Simulation summary

Crystal; Symmetry; Method; Result
Co-Ag-Cu compound CoAgCu3; R3m; EAM (force field); "shear modulus (VRH average) 32.10 GPa; Young's modulus (Voigt–Reuss–Hill average) 88.83 GPa; elastic stiffness constant C11 175.8 GPa; elastic stiffness constant C12 99.56 GPa; elastic stiffness constant C13 92.49 GPa; elastic stiffness constant C33 228.7 GPa"
Mn4Fe3Ni; Fmm2; MACE-MPA-0 (machine-learned potential); "shear modulus (VRH average) 93.30 GPa; Young's modulus (Voigt–Reuss–Hill average) 241.0 GPa; max. Γ phonon freq. (computed cell) 238.2 cm⁻¹; MnFe–MnNi mixing energy (Pmmn endmembers as reference) 15.88 meV atom⁻¹; polycrystalline Poisson's ratio ν (Hill average) 0.291; polycrystalline longitudinal elastic wave velocity vl 6.044 km/s"
Bi4P2Se3S; Cm; PBEsol; "shear modulus (VRH average) 23.04 GPa; Young's modulus (Voigt–Reuss–Hill average) 58.04 GPa; max. Γ phonon freq. (computed cell) 429.5 cm⁻¹; polycrystalline Poisson's ratio ν (Hill average) 0.259; polycrystalline longitudinal elastic wave velocity vl 3.053 km/s; polycrystalline shear wave velocity 1.740 km/s"
Al5As3O3; Pmm2; PBEsol; "shear modulus (VRH average) 31.06 GPa; Young's modulus (Voigt–Reuss–Hill average) 81.81 GPa; polycrystalline Poisson's ratio ν (Hill average) 0.317; polycrystalline longitudinal elastic wave velocity vl 6.008 km/s; polycrystalline shear wave velocity 3.110 km/s; Debye temperature ΘD from the average sound velocity 387.3 K"
Ca-Mg-Bi compound CaMg5Bi4; P-3m1; PET-OMAD-S (machine-learned potential); "shear modulus (VRH average) 20.27 GPa; Young's modulus (Voigt–Reuss–Hill average) 51.82 GPa; elastic stiffness constant C11 68.86 GPa; elastic stiffness constant C12 31.42 GPa; elastic stiffness constant C13 21.46 GPa; elastic stiffness constant C33 64.90 GPa"
ZnHg2Te3; I212121; Stillinger-Weber (force field); "shear modulus (VRH average) 11.52 GPa; Young's modulus (Voigt–Reuss–Hill average) 32.21 GPa; max. Γ phonon freq. (computed cell) 241.8 cm⁻¹; polycrystalline Poisson's ratio ν (Hill average) 0.399; polycrystalline longitudinal elastic wave velocity vl 2.950 km/s; polycrystalline shear wave velocity 1.211 km/s"
calcium lanthanum palladium arsenide (CaLaPd2As2); P-3m1; PET-OMat-S (machine-learned potential); "shear modulus (VRH average) 26.88 GPa; Young's modulus (Voigt–Reuss–Hill average) 72.06 GPa; elastic stiffness constant C11 144.1 GPa; elastic stiffness constant C12 94.36 GPa; elastic stiffness constant C13 42.85 GPa; elastic stiffness constant C33 82.76 GPa"
cadmium oxide (CdO); P4_2/mnm; PBEsol; "shear modulus (VRH average) 13.44 GPa; Young's modulus (Voigt–Reuss–Hill average) 38.44 GPa; elastic stiffness constant C11 92.81 GPa; elastic stiffness constant C12 80.71 GPa; elastic stiffness constant C13 97.16 GPa; elastic stiffness constant C33 155.9 GPa"
ordered CdS0.5Se0.25Te0.25; I-42m; Stillinger-Weber (force field); "shear modulus (VRH average) 31.54 GPa; Young's modulus (Voigt–Reuss–Hill average) 79.21 GPa; elastic stiffness constant C11 88.47 GPa; elastic stiffness constant C12 36.31 GPa; elastic stiffness constant C13 37.08 GPa; elastic stiffness constant C33 88.18 GPa"
ordered InP0.2As0.8; R3m; PBEsol; "shear modulus (VRH average) 27.34 GPa; Young's modulus (Voigt–Reuss–Hill average) 70.80 GPa; elastic stiffness constant C11 99.82 GPa; elastic stiffness constant C12 39.56 GPa; elastic stiffness constant C13 33.10 GPa; elastic stiffness constant C33 106.6 GPa"
Sc-Nb-Mn compound ScNbMn2; P4/mmm; PET-OMat-S (machine-learned potential); "shear modulus (VRH average) 54.33 GPa; Young's modulus (Voigt–Reuss–Hill average) 137.9 GPa; elastic stiffness constant C11 198.3 GPa; elastic stiffness constant C12 49.99 GPa; elastic stiffness constant C13 53.79 GPa; elastic stiffness constant C33 186.8 GPa"
Mg2Hg2STe3; Pmm2; MACE-MPA-0 (machine-learned potential); "shear modulus (VRH average) 14.23 GPa; Young's modulus (Voigt–Reuss–Hill average) 37.83 GPa; polycrystalline Poisson's ratio ν (Hill average) 0.329; polycrystalline longitudinal elastic wave velocity vl 3.216 km/s; polycrystalline shear wave velocity 1.623 km/s; Debye temperature ΘD from the average sound velocity 168.5 K"
Hg5SeTe4; I-4m2; PET-OMat-S (machine-learned potential); "shear modulus (VRH average) 13.70 GPa; Young's modulus (Voigt–Reuss–Hill average) 36.11 GPa; elastic stiffness constant C11 56.09 GPa; elastic stiffness constant C12 13.93 GPa; elastic stiffness constant C13 28.65 GPa; elastic stiffness constant C33 43.22 GPa"
Ba-Ag-In compound Ba2Ag2In; Immm; PET-MAD-S 1.6 (machine-learned potential); "shear modulus (VRH average) 12.33 GPa; Young's modulus (Voigt–Reuss–Hill average) 32.63 GPa; polycrystalline Poisson's ratio ν (Hill average) 0.323; polycrystalline longitudinal elastic wave velocity vl 2.722 km/s; polycrystalline shear wave velocity 1.392 km/s; Debye temperature ΘD from the average sound velocity 146.9 K"
rubidium potassium copper arsenide (RbK2Cu3As2); R-3m; MACE-MPA-0 (machine-learned potential); "shear modulus (VRH average) 11.20 GPa; Young's modulus (Voigt–Reuss–Hill average) 28.76 GPa; elastic stiffness constant C11 36.86 GPa; elastic stiffness constant C12 11.89 GPa; elastic stiffness constant C13 15.71 GPa; elastic stiffness constant C33 39.95 GPa"
ordered Ba2Si0.5Ge0.5; R-3m; r2SCAN; "shear modulus (VRH average) 11.67 GPa; Young's modulus (Voigt–Reuss–Hill average) 29.85 GPa; elastic stiffness constant C11 37.16 GPa; elastic stiffness constant C12 13.14 GPa; elastic stiffness constant C13 17.17 GPa"